First-principles data

Zr3AlS (Cmcm)
functional: PET-OMAD-S (machine-learned potential)
remark: doubtful: it relaxed to a cell whose proportions differ from the given one's by over 8%
volume: 19.6 Å³ per atom